Calculated properties

ωB97M-V//PBE0-D3(BJ) predicts that the gas-phase reaction Al(C2H5)Br2 → AlBr2 + C2H5 (remark: not checked against measurements) has a ΔH_r(T = 298 K) of 326.7 kJ mol⁻¹.
r²SCAN-D4//ωB97X-D3(BJ) gives the gas-phase silylation CoCp2 + SiH4 → Co(SiH3)Cp + CpH (remark: not checked against measurements) a ΔH_r(T = 298 K) of 180.6 kJ mol⁻¹.
ωB97M(2)//PBE0-D3(BJ) predicts that the gas-phase reaction AlH(CH3)Br → Al(CH3)Br + H (remark: not checked against measurements) has a ΔH_r(T = 298 K) of 351.1 kJ mol⁻¹.
PW6B95-D3(BJ)//ωB97X-D3(BJ) gives the gas-phase protolysis SiH2Cl2 + (CH3)3CNH2 → SiHCl2NHC(CH3)3 + H2 a ΔH_r(T = 298 K) of -67.6 kJ mol⁻¹.
ωB97M-V//ωB97X-D3(BJ) predicts that the gas-phase abstraction InCl3 + H → InCl2 + HCl has a ΔH_r(T = 298 K) of -70.9 kJ mol⁻¹, a Gibbs free energy of the products relative to the reactants at 100 °C and 1 bar of -88.9 kJ mol⁻¹, a Gibbs free energy of the products relative to the reactants at 200 °C and 1 bar of -93.7 kJ mol⁻¹, a Gibbs free energy of the products relative to the reactants at 300 °C and 1 bar of -98.3 kJ mol⁻¹ and a Gibbs free energy of the products relative to the reactants at 400 °C and 1 bar of -102.7 kJ mol⁻¹.
CCSD(T)//ωB97X-D3(BJ) gives InF3 + AlH(CH3)2 → InHF2 + Al(CH3)2F (gas-phase ligand exchange) (remark: not checked against measurements) a ΔH_r(T = 298 K) of -179.9 kJ mol⁻¹.
ωB97M(2)//PBE0-D3(BJ) predicts that the gas-phase reaction RuOF2 → RuOF + F (remark: not checked against measurements; a ground state's spin is unsure) has a ΔH_r(T = 298 K) of 410.5 kJ mol⁻¹.
PW6B95-D3(BJ)//ωB97X-D3(BJ) predicts that the gas-phase silylation Rh(CH2CHCH2)(CO)2 + Si2H6 → Rh(SiH3)(CO)2 + SiH3CH2CHCH2 (remark: not checked against measurements) has a ΔH_r(T = 298 K) of 56.6 kJ mol⁻¹.
rev-vdW-DF2//PBE0-D3(BJ) gives the gas-phase reaction MoOF4 → MoF4 + O (remark: not checked against measurements) a ΔH_r(T = 298 K) of 676.2 kJ mol⁻¹.
ωB97M-V//PBE0-D3(BJ) predicts that the gas-phase reaction BiH2(NEtMe) → BiH2(NHMe) + C2H4 (remark: not checked against measurements) has a 298 K reaction enthalpy of 78.9 kJ mol⁻¹, a Δ_rG (298 K, 1 bar) of 31 kJ mol⁻¹, a Δ_rG (500 K, 1 bar) of -3 kJ mol⁻¹ and a Δ_rG (700 K, 1 bar) of -37 kJ mol⁻¹.
r²SCAN-D4//ωB97X-D3(BJ) predicts that PtF6 + Si2H6 → PtHF5 + SiH3SiH2F (gas-phase ligand exchange) (remark: not checked against measurements; a species has a lower, rearranged form; strong spin-orbit coupling is left out) has a ΔH_r(T = 298 K) of -189.0 kJ mol⁻¹.
ωB97M-V//PBE0-D3(BJ) gives the gas-phase reaction GaMe2(iPr) → GaHMe2 + propene (remark: not checked against measurements) a 298 K reaction enthalpy of 92.2 kJ mol⁻¹, a Δ_rG (298 K, 1 bar) of 47 kJ mol⁻¹, a Δ_rG (500 K, 1 bar) of 14 kJ mol⁻¹ and a Δ_rG (700 K, 1 bar) of -18 kJ mol⁻¹.
PBE0-D3(BJ) predicts that the gas-phase reaction SeH(nPr) → SeH2 + propene (remark: not checked against measurements) has a 298 K reaction enthalpy of 87.1 kJ mol⁻¹ and a molar reaction entropy Δ_rS_m at 298 K and 1 bar of 148 J/(mol K).
PBE0-D3(BJ) predicts that the gas-phase reaction Zr(NEt2)4 + HF → ZrF(NEt2)3 + HNEt2 (remark: not checked against measurements) has a 298 K reaction enthalpy of -124.3 kJ mol⁻¹ and a molar reaction entropy Δ_rS_m at 298 K and 1 bar of 27 J/(mol K).
CCSD(T)//PBE0-D3(BJ) predicts that the gas-phase reaction MgEt2 → MgHEt + C2H4 (remark: not checked against measurements) has a 298 K reaction enthalpy of 93.0 kJ mol⁻¹.
PBE0-D3(BJ) predicts that the gas-phase reaction Sn(tBu)(NMe2)3 + HF → Sn(tBu)F(NMe2)2 + HNMe2 (remark: not checked against measurements) has a 298 K reaction enthalpy of -72.2 kJ mol⁻¹ and a molar reaction entropy Δ_rS_m at 298 K and 1 bar of 43 J/(mol K).
PW6B95-D3(BJ)//ωB97X-D3(BJ) gives MoO2Br2 + N2H4 → MoO2(NH2NH)Br + HBr (gas-phase protonolysis) (remark: the same calculation in ωB97M-V missed its lab check on transition metals' reaction enthalpies) a ΔH_r(T = 298 K) of 20.1 kJ mol⁻¹.
r²SCAN-D4//ωB97X-D3(BJ) gives the gas-phase ligand exchange MoO2Cl2 + Zn(C2H5)2 → MoO2(C2H5)Cl + Zn(C2H5)Cl (remark: not checked against measurements) a ΔH_r(T = 298 K) of -48.3 kJ mol⁻¹.
CCSD(T)//ωB97X-D3(BJ) predicts that MoOCl3 + HI → MoOCl2I + HCl (gas-phase protonolysis) (remark: the same calculation in ωB97M-V missed its lab check on transition metals' reaction enthalpies) has a ΔH_r(T = 298 K) of -17.6 kJ mol⁻¹.
PW6B95-D3(BJ)//ωB97X-D3(BJ) gives the gas-phase reaction Si(CH3)3(NHSi(CH3)3) + cyclo[OSiH2OSiH2OSiH2] → Si(CH3)3(NHSiH2OSiH2OSiH2OSi(CH3)3) (second reactant: a molecular model of a siloxane ring of three Si; surface modeled: silica) (remark: not checked against measurements) a ΔH_r(T = 298 K) of -56.1 kJ mol⁻¹.
ωB97M-V//PBE0-D3(BJ) predicts that the gas-phase reaction Rh(iPr-amd)(cod) + H2 → RhH(cod) + HiPr-amd (cod: 1,5-cyclooctadiene, iPr-amd: N,N'-diisopropylacetamidinato) (remark: not checked against measurements) has a 298 K reaction enthalpy of 134.0 kJ mol⁻¹, a Δ_rG (298 K, 1 bar) of 107 kJ mol⁻¹, a Δ_rG (500 K, 1 bar) of 86 kJ mol⁻¹ and a Δ_rG (700 K, 1 bar) of 67 kJ mol⁻¹.
ωB97M-V//ωB97X-D3(BJ) predicts that the gas-phase silylation BCl3 + SiH2Cl2 → BCl2SiHCl2 + HCl (remark: not checked against measurements) has a ΔH_r(T = 298 K) of 92.7 kJ mol⁻¹, a Gibbs free energy of the products relative to the reactants at 100 °C and 1 bar of 91.0 kJ mol⁻¹, a Gibbs free energy of the products relative to the reactants at 200 °C and 1 bar of 91.2 kJ mol⁻¹, a Gibbs free energy of the products relative to the reactants at 300 °C and 1 bar of 91.3 kJ mol⁻¹ and a Gibbs free energy of the products relative to the reactants at 400 °C and 1 bar of 91.5 kJ mol⁻¹.
ωB97M-V//PBE0-D3(BJ) gives the gas-phase reaction Sn(OEt)2 → SnH(OEt) + MeCHO (remark: not checked against measurements) a 298 K reaction enthalpy of 149.2 kJ mol⁻¹, a Δ_rG (298 K, 1 bar) of 98 kJ mol⁻¹, a Δ_rG (500 K, 1 bar) of 60 kJ mol⁻¹ and a Δ_rG (700 K, 1 bar) of 22 kJ mol⁻¹.
rev-vdW-DF2//PBE0-D3(BJ) gives the gas-phase reaction Al(C2H5)Br2 → Al(CH2)Br2 + CH3 (remark: not checked against measurements) a ΔH_r(T = 298 K) of 347.5 kJ mol⁻¹.